DFT results

Task: estimate the CCSD(T)//ωB97X-D3(BJ) result for gaseous AlOCl (name: chlorooxoaluminium) (remark: not checked against measurements).
Answer: vertical ionization energy 10.31 eV, adiabatic ionization energy 10.03 eV, vertical electron affinity 0.93 eV, adiabatic electron affinity 1.66 eV and anion vertical detachment energy 2.41 eV

Task: estimate the B2GP-PLYP-D3(BJ)//ωB97X-D3(BJ) result for gaseous SiH(OMe)3 (name: trimethoxysilane) (remark: not checked against measurements).
Answer: vertical ionization energy 10.57 eV and adiabatic ionization energy 9.84 eV

Q: What does PBE0-D3(BJ)//ωB97X-D3(BJ) give for gaseous ZrF(OH) (name: fluoro(hydroxo)zirconium) (remark: not checked against measurements; a ground state's spin is unsure; not a one-electron transition, so may not be a spectrum's first strong band)?
A: The vertical ionization energy is 6.93 eV.

Task: estimate the B2GP-PLYP-D3(BJ)//ωB97X-D3(BJ) result for gaseous YF (name: yttrium monofluoride) (remark: not checked against measurements).
Answer: vertical ionization energy 6.61 eV

Q: What does CCSD(T)//ωB97X-D3(BJ) give for gaseous GeH3(SMe) (name: (methanethiolato)germane) (remark: not checked against measurements)?
A: The vertical ionization energy is 9.04 eV and the adiabatic ionization energy is 8.78 eV.

Q: What does B2GP-PLYP-D3(BJ)//ωB97X-D3(BJ) give for gaseous Co(NMe2)2 (name: bis(dimethylamido)cobalt) (remark: not checked against measurements)?
A: The vertical ionization energy is 7.15 eV.

Task: estimate the r2SCAN-D4//ωB97X-D3(BJ) result for gaseous WCp2H2 (name: bis(cyclopentadienyl)dihydridotungsten) (remark: not checked against measurements).
Answer: vertical ionization energy 6.22 eV and adiabatic ionization energy 6.07 eV

Task: estimate the r2SCAN-D4//ωB97X-D3(BJ) result for gaseous Zr(OH) (name: hydroxozirconium) (remark: not checked against measurements).
Answer: vertical ionization energy 6.02 eV, adiabatic ionization energy 6.00 eV, vertical electron affinity 0.47 eV, adiabatic electron affinity 0.61 eV and anion vertical detachment energy 0.72 eV